Q: What does r2SCAN meta-GGA give for ordered Cd0.5Zn0.5Al0.5In1.5O4 (space group R3m)?
A: The average electron effective mass is 0.24 m₀.

Q: What does SCAN+rVV10 give for MgBi2ZrO6 (space group R-3)?
A: The average electron effective mass is 0.49 m₀.